Q: What does vdW-DF2 give for the $\mathrm{Ga_{i}}^{0}$ defect in GaBAs$_{2}$ (I-42d, No. 122) (64-atom supercell, elemental reference states) (remark: doubtful: it includes the strain energy of another functional's geometry)?
A: The formation energy is 6.00 eV.